With LAK on r2SCAN geometries, we obtain for the nearest metal to an H on metal at an O vacancy holding one H (charge -1; with two electrons trapped on metals) in low-density a-InGaZnO4 model with ρ = 5.24 g·cm⁻³ (remark: such values missed their lab check; a learned potential made the glass; some sites may ionize in a larger cell; some sites include a lasting rearrangement of the glass; most sites are probably less stable than at charge +1) a site-averaged magnitude of the ⁷¹Ga NMR quadrupolar coupling C_Q (16 such Ga sites) of 16.8 MHz, a ⁷¹Ga nuclear quadrupole coupling constant C_Q (smallest absolute value, 16 sites with Ga in that position) of 4.8 MHz, a maximum absolute ⁷¹Ga quadrupolar coupling constant C_Q among 16 sites where that atom is Ga of 30.6 MHz, a 1σ width of the distribution of ⁷¹Ga quadrupolar coupling magnitudes C_Q over 16 sites where that atom is gallium of 7.3 MHz and an average magnitude of ⁷¹Ga C_Q in GaO_3H_1 environments (13 sites) of 17.5 MHz.